First-principles data

r2SCAN+rVV10 gives hexagonal MoTe2 ((11-20) in-plane biaxial strain of -0.75%) (remark: doubtful) a m_e* of 0.50 m₀.